{"compound": "MgHgSe2", "space_group": "#6", "system": "(001)-plane biaxial strain: -0.5%", "method": "DFT-PBEsol", "atomic volume [Å3/atom]": 27.4}